Computed values

1. Ti$_2$WAl$_9$ [No. 123], -0.8% uniaxial deformation along [001]: PBEsol electronic density of states near the Fermi level (within about 0.4 eV) 0.604 states/eV per atom